LDA run on CaScB4 (P6/mmm), (11-20) surface, 9.5 Å film finished: mean density of states in a window of roughly ±0.2 eV centred on EF = 0.254 states/eV per atom
PBEsol run on (110) Hf5Ru4Co surface (No. 123), slab thickness = 6.8 Å finished: mean density of states in a window of roughly ±0.2 eV centred on EF = 0.695 states/eV per atom
PBEsol run on NiAgAl2 (P4/mmm) finished: mean density of states in a window of roughly ±0.2 eV centred on EF = 0.239 states/eV per atom, mean Fermi speed = 9.463 10⁵ m/s, polycrystalline shear modulus in the Voigt-Reuss-Hill approximation = 52.06 GPa, polycrystalline Young's modulus (Hill) = 138.3 GPa, elastic stiffness c11 = 200.7 GPa, elastic stiffness c12 = 102.3 GPa
LDA run on TiCo3, film, in (0001) orientation,, ~8 Å thick finished: mean density of states in a window of roughly ±0.2 eV centred on EF = 1.333 states/eV per atom, degree of spin polarisation around EF = -31.55 %, max. atomic spin moment ms = 1.235 μB
LDA run on Ti2RhS4 (No. 12) finished: mean density of states in a window of roughly ±0.2 eV centred on EF = 0.531 states/eV per atom
r2SCAN run on (110) NbMo surface (No. 221), slab thickness = 11.3 Å finished: mean density of states in a window of roughly ±0.2 eV centred on EF = 0.794 states/eV per atom
HSE06 run on Ti4SiC2Sb (P-6m2), (11-20) surface, 4.7 Å film finished: mean density of states in a window of roughly ±0.2 eV centred on EF = 0.395 states/eV per atom
N12 run on NiGe4 (P4/nbm), (001) surface, 10.4 Å film finished: mean density of states in a window of roughly ±0.2 eV centred on EF = 0.365 states/eV per atom
vdW-DF2 run on ScRh3 (No. 221) finished: mean density of states in a window of roughly ±0.2 eV centred on EF = 0.834 states/eV per atom, mean Fermi speed = 4.271 10⁵ m/s
PBEsol run on (110) Sr2Ca2Mg surface (No. 139), slab thickness = 11.7 Å finished: mean density of states in a window of roughly ±0.2 eV centred on EF = 1.156 states/eV per atom
HISS run on (001) anticotunnite Mg2Si surface, slab thickness = 12.0 Å finished: mean density of states in a window of roughly ±0.2 eV centred on EF = 0.082 states/eV per atom
PBEsol+SOC run on GdRu2B2 (Fddd) finished: mean density of states in a window of roughly ±0.2 eV centred on EF = 0.391 states/eV per atom, max. atomic spin moment ms = 6.744 μB, maximum absolute local orbital moment = 0.045 μB